* interstitial oxygen close to the interface of o-Hf0.5Zr0.5O2(100) with amorphous SiO2, 3.0 Å into the orthorhombic Hf0.5Zr0.5O2 from interface 2, bonded to 1 Hf + 2 Zr at charge +1, bonded to 1 Hf + 2 Zr at charge -2: TASK (remark: one site in one model; a metastable level in HSE06; the defect moves or rebonds away from this site; its depth differs with its charge; the same calculation in HSE06 missed its lab check) trap level E_t(0/-1) referenced to E_V of orthorhombic Hf0.5Zr0.5O2 2.09 eV, trap level E_t(-1/-2) referenced to E_V of orthorhombic Hf0.5Zr0.5O2 1.15 eV
* interstitial oxygen close to the interface of o-Hf0.5Zr0.5O2(100) with amorphous Al2O3, 4.7 Å into the orthorhombic Hf0.5Zr0.5O2 from interface 2, bonded to 1 Hf + 2 Zr at charge 0, bonded to 2 Hf + 2 Zr at charge -2: TASK (remark: one site in one model; the defect moves or rebonds away from this site; its depth differs with its charge; the same calculation in HSE06 missed its lab check) trap level E_t(0/-2) referenced to E_V of orthorhombic Hf0.5Zr0.5O2 1.56 eV